Simulation summary

Task: estimate the HSE06 on r2SCAN+rVV10 geometries result for a MoS2/WS2/WS2 van der Waals heterostructure (bottom/middle/top) in the AbA/CaC/AbA configuration (stacking notation starts at the bottom, capitals mark anions, common in-plane lattice imposed on the layers) (remark: not checked against measurements).
Answer: share of the conduction band minimum on layer 2 from the bottom 0.00 % and share of the conduction band minimum on layer 3 from the bottom 0.00 %